| Formula | Space group | Case | Theory | Site-projected net spin of p character (PAW sphere) [electrons] |
|---|---|---|---|---|
| wurtzite ZnO | P63mc | Cr on Zn's site, charge +1, spin 3/2, about Cs symmetry, nucleus: O with 1 Cr at 1.88 Å and 3 Zn at 2.03 to 2.05 Å, 1.88 Å from the atom with the most spin | HSE06 | 0.005 |